First-principles data

| formula | theory | remark | E_m along [1-20] [eV] | E_m along [21-5] [eV] | lowest-direction migration energy relative to bulk [eV] |
|---|---|---|---|---|---|
| diffusion of the pair of substitutional B and a vacancy on Si sites along the (211) twin boundary in C11b WSi2 | r²SCAN | not checked against measurements | 1.75 | 1.75 | 1.05 |